Simulation summary

clean Co(0001), surface Co atom (bonded to H and 9 Co; level with the adsorbate-free surface's top heavy atom; one of 2 alike) beside reacted trisilylamine (split into H8NSi3 (on Co) and H (on Co)), adsorption density 1.19 nm⁻²; PBEsol ΔSCF on r2SCAN+rVV10 geometries (remark: its lab check passed, but had no case like this; its calibration, in a metal, may not carry over; other products may be lower; about the mean of a spin-split line); E_B(Co 2p3/2) (E_F = 0, calibrated to one experimental line) 778.19 eV
bare CoSi2(111) slab whose topmost trilayer is Si–Co–Si, surface Co atom (bonded to 7 Si, and to B of the adsorbate; 0.5 Å below the adsorbate-free surface's top heavy atom) beside reacted BCl3 (split into BCl2 (on Co and Si) and Cl (on Co and Si)), adsorption density 0.91 nm⁻²; PBEsol ΔSCF on r2SCAN+rVV10 geometries (remark: its lab check passed, but had no case like this; its calibration, in a metal, may not carry over; other products may be lower); E_B(Co 2p3/2) (E_F = 0, calibrated to one experimental line) 778.85 eV